Simulation summary

Within HISS, Ga2AlBAs4 (space group Cm) is found to have a mean electron mass of 0.30 electron masses.
A Pt-for-Al substitution (Pt_{Al}) (site 2 of 2) in D022 TiAl3 (site fraction 1/27) was studied in vdW-DF3-opt1, where its density of states within about 0.4 eV of the Fermi level equals 0.541 states/eV per atom.
Al3 Ga1 Se3 Te1 (space group Cm) was studied in PET-MAD-S 1.6+D3(BJ) (machine-learned potential), where its volume equals 26.2 Å³ per atom.
Within LDA, Cu1 Ni1 O2 (space group I4122) is found to have a density of states within about 0.4 eV of the Fermi level of 0.618 states/eV per atom.
Within r2SCAN, a neutral native C interstitial (C_{i}) in C4 Hf1 Ta4 V1 (space group P2/m) (30-atom simulation cell) is found to have a largest shift of a host atom of 0.127 Å.
Within r2SCAN, Lu substituting for Ti in B2 TiCo (space group Pm-3m) (1 in 16) is found to have a density of states within about 0.4 eV of the Fermi level of 0.595 states/eV per atom, a spin polarisation near the Fermi level of 60.45 % and a largest spin moment on one atom of 1.414 μB.
Within r2SCAN, a neutral W vacancy (8-fold site) in Ta2W3Mo2 (space group C2/m) (28-atom cell) is found to have a density of states within about 0.4 eV of the Fermi level of 0.579 states/eV per atom.
Within PBEsol, the Pd1 Si3 Sr1(100) surface (space group I4mm) (10.7 Å thick) is found to have a work function of 3.77 eV.